According to transition-state theory on optB88-vdW//r²SCAN+rVV10, HfCl4 adsorbed on a full inhibitor layer of 3-hexyne (bound by hexyne → C6H9* + ½ H2; 3.2 per nm²), less one molecule per cell, on bare Ru(0001) surface (1.57 nm² supercell, gas pressure 10 Pa) (remark: not checked against measurements; it binds more strongly between the inhibitors; rates may be too high at low temperature; with estimated vibrations) has a lg θeq for molecular adsorption at 250 °C, with no reactions considered of -8.4.
According to transition-state theory on optB88-vdW//r²SCAN+rVV10, MoO2Cl2 adsorbed on a full inhibitor layer of trichloro(propyl)silane (bound by Si(nPr)Cl3 + H* → SiC3H7Cl2* + HCl; 2.6 per nm²), less one molecule per cell, on amorphous Si3N4 with surface densities of 4.3 NH2 and 4.3 NH per nm² (1.16 nm² supercell, gas pressure 10 Pa) (remark: not checked against measurements; one patch of a glass that a learned potential made; the slab has a lower form; with estimated vibrations) has a lg θeq for molecular adsorption at 400 °C, with no reactions considered of -8.1.
According to transition-state theory on HSE06-D3(BJ)//r²SCAN+rVV10, trichloro(cyclopentadienyl)hafnium adsorbed on a full inhibitor layer of acetic acid (bound by AcOH + OH* → C2H3O2* + H2O; 3.4 per nm²) on OH-terminated amorphous SiO2 (4.1 OH nm⁻²) (1.45 nm² supercell, gas pressure 10 Pa) (remark: not checked against measurements; one patch of a glass that a learned potential made; the slab has a lower form; with estimated vibrations) has a lg θeq for molecular adsorption at 250 °C, with no reactions considered of -6.4.
According to transition-state theory on r²SCAN+rVV10, MoCl5 adsorbed on a full inhibitor layer of 1,2-ethanedithiol (bound by ethanedithiol → C2H4* + 2 S* + H2; 2.0 per nm²), less one molecule per cell, on bare W(110) (1.48 nm² cell, gas at 10 Pa) (remark: not checked against measurements; the inhibitors move aside, over an unknown barrier; with estimated vibrations) has a lg θeq for molecular adsorption at 400 °C, with no reactions considered of 0.0.
According to transition-state theory on r²SCAN+rVV10, Mo(CO)6 adsorbed on a full inhibitor layer of 1,2,4-triazole (bound by triazole + OH* → C2H2N3* + H2O; 2.7 per nm²) on amorphous Al2O3 with 7.2 OH per nm² (1.11 nm² cell, gas at 10 Pa) (remark: not checked against measurements; one patch of a glass that a learned potential made; the slab has a lower form; with estimated vibrations) has a lg θeq for molecular adsorption at 250 °C, with no reactions considered of -5.8.